DFT results

## gaseous Cr(CO)5(PH3), name: pentacarbonyl(phosphine)chromium
ωB97X-D3(BJ) results
net atomic charge of chromium in the Hirshfeld scheme: 0.15 e
lowest CO ligand charge (Hirshfeld): -0.08 e
most positive Hirshfeld fragment charge of any coordinated CO: -0.06 e
net Hirshfeld charge of the phosphine fragment: 0.17 e